[r2SCAN with semicore states] amorphous InGaZnO4, O atom (bonded to 2 Ga and 1 Zn at 1.84 to 1.93 Å), defect-free, quenched sample 4 (remark: such values missed their lab check; a learned potential made the glass): C_Q (e²qQ/h) of ¹⁷O = 3.72 MHz
[r2SCAN + transition-state theory with r2SCAN vibrations] AlNi [Pm-3m], 0.2 at.% excess Al (remark: this method missed its lab check on diffusion in compounds; a lower path may exist): -d ln D/d(1/k_BT) at 300 °C, D being the net-transport (not tracer) diffusivity of Ni = 2.83 eV, log₁₀ of the Ni diffusivity for net mass transport (not the tracer diffusivity) in cm²/s at 100 °C = -40.3, log₁₀ of the Ni diffusivity for net mass transport (not the tracer diffusivity) in cm²/s at 300 °C = -27.0, log₁₀ of the Ni diffusivity for net mass transport (not the tracer diffusivity) in cm²/s at 400 °C = -23.3, pre-exponential term D_0 of Ni diffusion (net transport, not tracer) = 0.009 cm²/s, activation volume for net-transport (non-tracer) diffusion of Ni = 0.48 atomic volumes
[RPBE//rev-vdW-DF2] reaction Ti(CH3CH(CH3)O)4* → Ti(CH3CH(CH3)O)3* + CH3CH(CH3)O* on Si-terminated C49-TiSi2(021) (axes a < c < b) (remark: this method puts whole depositions too far uphill): surface reaction energy ΔE, each adsorbate in its own cell = -0.70 eV
[r2SCAN+rVV10] vitreous HfO2, one He atom, at one cell's lowest site, centred 2.35 Å from the nearest atom of the undisturbed glass, closest contact He to O 2.40 Å, at rest (remark: a learned potential made the glass): highest harmonic vibrational wavenumber of the guest in the rigid glass = 400 cm-1, 2nd highest harmonic frequency of the guest (host atoms fixed) = 290 cm-1, 3rd highest harmonic frequency from the guest-only partial Hessian = 190 cm-1
[PBEsol on rescaled r2SCAN geometries] Ru [P6_3/mmc], unsupported 0.7-nm-thick nanosheet with (10-10) faces, made, 6 atomic layers, both faces Ru-terminated and cut 0.78 Å above the next layer (remark: this method missed its lab check on elements' work functions): work function = 4.94 eV
[a mean-field microkinetic model on optB88-vdW//rev-vdW-DF2 (worse than guessing on published processes)] Rh(CH2CHCH2)(CO)2/SiH4 thermal ALD process for RhSi on Si-terminated RhSi(011) (MnP type, b < a < c setting), doses: 10 Pa for 2 s then 100 Pa for 10 s, with 5 s purges (remark: this model missed its lab check; growth from the precursor alone may be false; the model has no sink for the precursor's carbon, so any that stays limits growth; no growth of RhSi, with solid SiC favoured; that may be false, as this functional puts deposition too far uphill): net GPC (Rh, 100 °C) = 0.00 atoms/nm², net GPC (Si, 100 °C) = 0.00 atoms/nm²
[HSE06 on r2SCAN+rVV10 geometries] polar o-ZrO2 co-doped on the cation sublattice with Al (12.5%) and Ta (12.5%), stress-free, one quasi-random Zr24Al4Ta4O64 cell, lowest unconstrained path found for polarization reversal in 32 formula units: calculated band gap (at the transition state) = 5.39 eV
[r2SCAN+rVV10//rev-vdW-DF2] decomposition of B2* to 2 B* on Al-terminated Al3Ta(110) (remark: not checked against measurements): surface reaction energy ΔE, each adsorbate in its own cell = 1.76 eV
[r2SCAN+rVV10//rev-vdW-DF2] the reaction RuCp2(g) + 1/3 Si3H8(g) → RuSi(s) + 2 CpH(g) + 1/3 H2(g) (remark: this method missed its lab check, putting depositions too far uphill): ΔE_elec of reaction = -1.40 eV, Δ_rG at 200 °C, p_i = 1 bar for every gas = -2.07 eV, Δ_rG at 300 °C, p_i = 1 bar for every gas = -2.23 eV, Δ_rG at 400 °C, p_i = 1 bar for every gas = -2.37 eV
[r2SCAN+rVV10] single Na adatom on free-standing monolayer h-BN with one B monovacancy under 2% biaxial tensile strain (remark: not checked against measurements; leaving the opening costs more): out-of-plane migration barrier through the layer from the landing site = 2.89 eV
[ωB97X-D3(BJ)] gaseous ZrH2⁻, doublet, anion of: zirconium dihydride: E_ZPE = 0.198 eV
[scalar-relativistic MP2] two-atom system of uncharged Al and Y in free space, lowest electronic state found, spin-unrestricted (remark: unlike r2SCAN's): number of unpaired electrons (n_α − n_β) at r = 2 Å = 0.00, number of unpaired electrons (n_α − n_β) at r = 2.2 Å = 4
[DFT (LDA)] polar o-ZrO2 co-doped on the cation sublattice with Y (6.25%) and Ta (6.25%), (001) film at -2% biaxial strain, one quasi-random Zr28Y2Ta2O64 cell (remark: not checked against measurements): mean static relative permittivity at constant strain = 23.5, static dielectric constant normal to the film at fixed strain = 25.4, mean electronic dielectric constant = 5.49, static dielectric constant along the long a axis at fixed strain = 20.2, ε_22^S (static) = 24.9, static dielectric constant parallel to the polarization axis c at constant strain = 25.4
[r2SCAN+rVV10] Ga substituting for S in free-standing monolayer 2H-WS2 (remark: a lower bound, as the guest's own compounds aren't counted; not checked against measurements): formation enthalpy of the neutral defect in the W-rich limit, with the Ga chemical potential set by solid Ga = 2.57 eV, formation enthalpy of the neutral defect in the S-rich limit, with the Ga chemical potential set by solid Ga = 3.85 eV
[r2SCAN+rVV10] SiOCN glass (H atomic fraction 11%, model stoichiometry Si40O40N18C10H14), one CH4 molecule, at one cell's lowest site, centred 2.76 Å from the nearest atom of the undisturbed glass, closest contact H to H 2.24 Å, at rest (remark: the glass is a bond-switching model): harmonic vibrational frequency of the guest's 7th highest mode with the glass atoms frozen = 1320 cm-1, harmonic vibrational frequency of the guest's 8th highest mode with the glass atoms frozen = 1310 cm-1, harmonic vibrational frequency of the guest's 9th highest mode with the glass atoms frozen = 1300 cm-1, harmonic vibrational frequency of the guest's 10th highest mode with the glass atoms frozen = 190 cm-1, harmonic vibrational frequency of the guest's 11th highest mode with the glass atoms frozen = 140 cm-1, harmonic vibrational frequency of the guest's 12th highest mode with the glass atoms frozen = 100 cm-1
[ωB97M-V/SMD//B3LYP-D4] SiGe etching in water (cluster Ge(SiH3)(OH)2-SiH3, Ge-Si bond broken by 2 HF), 3 further explicit waters, etchant at 1 mol/L, its parts already together, direct path with no adduct (remark: this method missed its lab check): complexation free energy at 25 °C (reactant complex minus separated reactants) = 20.8 kJ mol⁻¹, ΔG‡ of the first step (concerted Ge–F formation and Ge–Si cleavage) measured from the separated reactants at 25 °C = 151.7 kJ mol⁻¹, G_rel of the intermediate after bond scission and attachment of a new group to the center (25 °C, reference: separated reactants) = 146.9 kJ mol⁻¹, relative Gibbs energy of the post-reaction complex (25 °C, separated reactants as zero) = -16.4 kJ mol⁻¹